Computed values

compound  symmetry  system  theory  result
Ag2CdSiSe3S  Cm  (111) surface  r²SCAN  surface energy 0.37 J/m2
HfSr6O8  Fm-3m, No. 225  -  HSE  calculated least direct gap 5.14 eV; calculated band gap with spin-orbit coupling 5.10 eV; density 5.33 g/cm³; energy above competing phases 11 meV/atom
PtTmGe2  Immm, No. 71  -  r²SCAN  volume 18.9 Å³/atom
3C-SiC  F-43m, No. 216  gap: G0W0, wavelength: 193, period: 100, width: 30, height: 300  r²SCAN with the gap of G0W0@r²SCAN, with independent particles  film's refractive index n at 193 nm 3.61; film's extinction coefficient k at 193 nm 0.35